With r²SCAN, we obtain for orthorhombic Mn<sub>5</sub>Ru<sub>6</sub>Ga (space group Cmmm) an electrons per atom (filled shells, Mn 3d) of 5.5, a band centre from the Fermi level (filled shells, Mn 3d) of -2.76 eV, an electrons per atom (filled shells, Ru 4d) of 7.4, a band centre from the Fermi level (filled shells, Ru 4d) of -2.62 eV, an electrons per atom (filled shells, Ga 4s) of 1.2 and a band centre from the Fermi level (filled shells, Ga 4s) of -7.23 eV. With r²SCAN, we obtain for Ag2Ga3Al3 (space group C2/m) an electrons per atom (filled shells, Ag 4d) of 9.7, a band centre from the Fermi level (filled shells, Ag 4d) of -5.78 eV, an electrons per atom (filled shells, Ga 4s) of 1.2, a band centre from the Fermi level (filled shells, Ga 4s) of -6.12 eV, an electrons per atom (filled shells, Ga 4p) of 2.2 and a band centre from the Fermi level (filled shells, Ga 4p) of -4.19 eV. Calculations on tetragonal ScNiPdSi<sub>3</sub> (space group I4/mmm) with r²SCAN yield an electrons per atom (filled shells, Si 3p) of 2.9 and a band centre from the Fermi level (filled shells, Si 3p) of -3.98 eV. With r²SCAN, we obtain for YZr6Sn4 (space group R-3m) an electrons per atom (filled shells, Y 4d) of 2.1, a band centre from the Fermi level (filled shells, Y 4d) of -1.61 eV, an electrons per atom (filled shells, Zr 4d) of 3.1, a band centre from the Fermi level (filled shells, Zr 4d) of -1.47 eV, an electrons per atom (filled shells, Sn 5s) of 1.3 and a band centre from the Fermi level (filled shells, Sn 5s) of -7.65 eV. Calculations on monoclinic Y<sub>2</sub>ZrTe<sub>4</sub> (space group C2/m) with r2SCAN+rVV10 yield an electrons per atom (filled shells, Y 4d) of 2.0, an electrons per atom (filled shells, Zr 4d) of 3.0, a band centre from the Fermi level (filled shells, Zr 4d) of -2.77 eV, an electrons per atom (filled shells, Te 5s) of 1.7, a band centre from the Fermi level (filled shells, Te 5s) of -11.89 eV and an electrons per atom (filled shells, Te 5p) of 4.5. Calculations on trigonal AcSnSbO<sub>6</sub> (space group P-31c) with r²SCAN yield an electrons per atom (filled shells, Ac 6d) of 0.9, a band centre from the valence band top (filled shells, Ac 6d) of -2.21 eV, an electrons per atom (filled shells, Ac 5f) of 0.4, a band centre from the valence band top (filled shells, Ac 5f) of -1.69 eV, an electrons per atom (filled shells, Sn 5s) of 0.6 and a band centre from the valence band top (filled shells, Sn 5s) of -5.67 eV. With r²SCAN, we obtain for cubic KBa<sub>4</sub>Sb<sub>3</sub>O<sub>12</sub> (space group Im-3m) an electrons per atom (filled shells, Sb 5p) of 1.1, a band centre from the valence band top (filled shells, Sb 5p) of -4.13 eV, an electrons per atom (filled shells, O 2p) of 5.2 and a band centre from the valence band top (filled shells, O 2p) of -1.68 eV. With r²SCAN, we obtain for Pd2Au6Ga (space group P-1) an electrons per atom (filled shells, Ga 4p) of 2.3 and a band centre from the Fermi level (filled shells, Ga 4p) of -4.40 eV. With r²SCAN, we obtain for triclinic Sc<sub>3</sub>NbMn<sub>8</sub> (space group P1) an electrons per atom (filled shells, Sc 3d) of 1.9, a band centre from the Fermi level (filled shells, Sc 3d) of -1.49 eV, an electrons per atom (filled shells, Nb 4d) of 4.5, a band centre from the Fermi level (filled shells, Nb 4d) of -1.57 eV, an electrons per atom (filled shells, Mn 3d) of 5.6 and a band centre from the Fermi level (filled shells, Mn 3d) of -2.91 eV. Calculations on NiPt4CuGa2 (space group P4/mmm) with r²SCAN yield an electrons per atom (filled shells, Ga 4s) of 1.2, a band centre from the Fermi level (filled shells, Ga 4s) of -7.88 eV, an electrons per atom (filled shells, Ga 4p) of 2.4 and a band centre from the Fermi level (filled shells, Ga 4p) of -4.80 eV. With r²SCAN, we obtain for Y3Pd4Zn4 (space group Immm) an electrons per atom (filled shells, Y 4d) of 2.1, a band centre from the Fermi level (filled shells, Y 4d) of -2.49 eV, an electrons per atom (filled shells, Pd 4d) of 9.4, a band centre from the Fermi level (filled shells, Pd 4d) of -3.39 eV, an electrons per atom (filled shells, Zn 3d) of 10 and a band centre from the Fermi level (filled shells, Zn 3d) of -7.36 eV. With r2SCAN+U, we obtain for monoclinic MnFeO<sub>4</sub> (space group P2/c) an electrons per atom (filled shells, Mn 3d) of 4.7, a band centre from the Fermi level (filled shells, Mn 3d) of -4.22 eV, an electrons per atom (filled shells, Fe 3d) of 5.6, a band centre from the Fermi level (filled shells, Fe 3d) of -6.08 eV, an electrons per atom (filled shells, O 2p) of 4.9 and a band centre from the Fermi level (filled shells, O 2p) of -3.17 eV. Calculations on orthorhombic Sc<sub>2</sub>GeSb (space group Cmcm) with r²SCAN yield an electrons per atom (filled shells, Sc 3d) of 1.9, a band centre from the Fermi level (filled shells, Sc 3d) of -2.00 eV, an electrons per atom (filled shells, Ge 4s) of 1.5, a band centre from the Fermi level (filled shells, Ge 4s) of -8.78 eV, an electrons per atom (filled shells, Ge 4p) of 3.1 and a band centre from the Fermi level (filled shells, Ge 4p) of -2.88 eV. With r2SCAN+rVV10, we obtain for La6IrBr11 (space group C2/m) an electrons per atom (filled shells, La 5d) of 1.8, a band centre from the valence band top (filled shells, La 5d) of -3.50 eV, an electrons per atom (filled shells, La 4f) of 0.2, a band centre from the valence band top (filled shells, La 4f) of -3.14 eV, an electrons per atom (filled shells, Ir 5d) of 7.7 and a band centre from the valence band top (filled shells, Ir 5d) of -2.58 eV. With r2SCAN+rVV10, we obtain for tetragonal KGaZrCl<sub>6</sub> (space group P4<sub>2</sub>nm) an electrons per atom (filled shells, Cl 3p) of 5.4 and a band centre from the valence band top (filled shells, Cl 3p) of -2.29 eV. Calculations on orthorhombic LaMg<sub>2</sub>Ga (space group Cmcm) with r²SCAN yield an electrons per atom (filled shells, La 5d) of 2.6, a band centre from the Fermi level (filled shells, La 5d) of -1.74 eV, an electrons per atom (filled shells, La 4f) of 0.1, a band centre from the Fermi level (filled shells, La 4f) of -1.18 eV, an electrons per atom (filled shells, Ga 4s) of 1.4 and a band centre from the Fermi level (filled shells, Ga 4s) of -6.40 eV. Calculations on rhombohedral FrRb<sub>2</sub>Ag<sub>3</sub>As<sub>2</sub> (space group R-3m) with r2SCAN+rVV10 yield an electrons per atom (filled shells, Rb 4p) of 6.0, a band centre from the valence band top (filled shells, Rb 4p) of -11.61 eV, an electrons per atom (filled shells, Ag 4d) of 9.8, a band centre from the valence band top (filled shells, Ag 4d) of -3.87 eV, an electrons per atom (filled shells, As 4s) of 1.8 and a band centre from the valence band top (filled shells, As 4s) of -9.65 eV. Calculations on orthorhombic V<sub>5</sub>Ru<sub>6</sub>Ga (space group Cmmm) with r²SCAN yield an electrons per atom (filled shells, Ga 4p) of 2.4 and a band centre from the Fermi level (filled shells, Ga 4p) of -4.22 eV. With r2SCAN+rVV10, we obtain for orthorhombic K<sub>2</sub>TlCaBr<sub>5</sub> (space group Cmc2<sub>1</sub>) an electrons per atom (filled shells, K 3p) of 6.0, a band centre from the valence band top (filled shells, K 3p) of -12.68 eV, an electrons per atom (filled shells, Tl 6s) of 1.9, a band centre from the valence band top (filled shells, Tl 6s) of -3.69 eV, an electrons per atom (filled shells, Tl 6p) of 0.8 and an electrons per atom (filled shells, Br 4p) of 5.7. With r2SCAN+rVV10, we obtain for trigonal Mo<sub>3</sub>Te<sub>2</sub>S<sub>4</sub> (space group P3m1) an electrons per atom (filled shells, Mo 4d) of 5.2, a band centre from the Fermi level (filled shells, Mo 4d) of -3.66 eV, an electrons per atom (filled shells, Te 5s) of 1.8, a band centre from the Fermi level (filled shells, Te 5s) of -11.64 eV, an electrons per atom (filled shells, Te 5p) of 4.0 and a band centre from the Fermi level (filled shells, Te 5p) of -3.61 eV. Calculations on trigonal ZrTi<sub>3</sub>C<sub>2</sub>S<sub>2</sub> (space group P3m1) with r²SCAN yield an electrons per atom (filled shells, Zr 4d) of 3.0, an electrons per atom (filled shells, Ti 3d) of 2.8, a band centre from the Fermi level (filled shells, Ti 3d) of -3.14 eV, an electrons per atom (filled shells, C 2p) of 3.4, a band centre from the Fermi level (filled shells, C 2p) of -3.59 eV and an electrons per atom (filled shells, S 3p) of 4.6. Calculations on triclinic LiPuO<sub>2</sub>(AsO<sub>4</sub>) (space group P-1) with r²SCAN yield an electrons per atom (filled shells, As 4p) of 1.2, a band centre from the valence band top (filled shells, As 4p) of -4.85 eV, an electrons per atom (filled shells, O 2p) of 4.6 and a band centre from the valence band top (filled shells, O 2p) of -2.69 eV. Calculations on monoclinic La<sub>5</sub>Ni<sub>2</sub>Pd<sub>5</sub> (space group C2/m) with r²SCAN yield an electrons per atom (filled shells, Pd 4d) of 9.2 and a band centre from the Fermi level (filled shells, Pd 4d) of -3.34 eV. Calculations on Ti2Mo (space group C2/m) with r²SCAN yield an electrons per atom (filled shells, Ti 3d) of 2.9, a band centre from the Fermi level (filled shells, Ti 3d) of -1.35 eV, an electrons per atom (filled shells, Mo 4d) of 5.6 and a band centre from the Fermi level (filled shells, Mo 4d) of -1.80 eV.